Computed values

At the harmonic transition-state theory on r2SCAN+rVV10//rev-vdW-DF2 level, H elimination from adsorbed Ir(hfac)(CO)$_2$, Ir(hfac)(CO)$_2$* → Ir(CF$_3$C(O)CC(CF$_3$)O)(CO)$_2$* + H*, on Ir(211) at an Al precoverage of 4.4 nm⁻² (1.82 nm² cell, hfac: hexafluoroacetylacetonate) (remark: the same calculation in rev-vdW-DF2 missed its lab check on clean surfaces' barriers; it may split as it lands; the barrier may be too high, as the path starts above the reactants' lowest state; may be too fast, as any rise to the separated fragments isn't counted) shows a log10 of the forward rate constant in s⁻¹ (200 °C) of 0.0, a log10 of the forward rate constant in s⁻¹ (300 °C) of 2.1 and a log10 of the forward rate constant in s⁻¹ (400 °C) of 3.5.

According to harmonic transition-state theory on optB88-vdW//rev-vdW-DF2, the reaction Ru(Me-amd)2(CO)2* → Ru(CH3NC(CH3)NCH2)(Me-amd)(CO)2* + H* on Ru(0001) precovered with 5.0 CH3 per nm² (1.59 nm² cell, Me-amd: N,N'-dimethylacetamidinate) (remark: the same calculation in rev-vdW-DF2 missed its lab check on clean surfaces' barriers; may be too fast, as any rise to the separated fragments isn't counted) has a log10 of the forward rate constant in s⁻¹ (200 °C) of 7.8, a log10 of the forward rate constant in s⁻¹ (300 °C) of 8.8 and a log10 of the forward rate constant in s⁻¹ (400 °C) of 9.6.

At the harmonic transition-state theory on optB88-vdW//rev-vdW-DF2 level, H elimination from adsorbed Rh(hfac)(CO)$_2$, Rh(hfac)(CO)$_2$* → Rh(CF$_3$C(O)CC(CF$_3$)O)(CO)$_2$* + H*, on Rh(111) at an Zn precoverage of 15.9 nm⁻² (1.57 nm² cell, hfac: hexafluoroacetylacetonate) (remark: the same calculation in rev-vdW-DF2 missed its lab check on clean surfaces' barriers; the barrier may be too high, as the path starts above the reactants' lowest state; may be too fast, as any rise to the separated fragments isn't counted) shows a log10 of the forward rate constant in s⁻¹ (200 °C) of -12.3, a log10 of the forward rate constant in s⁻¹ (300 °C) of -7.6, a log10 of the forward rate constant in s⁻¹ (400 °C) of -4.3 and a log10 of the reaction probability per collision from the gas (300 °C) of -15.9.

At the harmonic transition-state theory on RPBE//rev-vdW-DF2 level, the reaction HCOOH* → CHOH* + O* on Mo(110) precovered with 10.7 CO per nm² (1.12 nm² cell) (remark: the reactant is unbound in this method, so this means little) shows a log10 of the forward rate constant in s⁻¹ (200 °C) of -0.5, a log10 of the forward rate constant in s⁻¹ (300 °C) of 1.8 and a log10 of the forward rate constant in s⁻¹ (400 °C) of 3.4.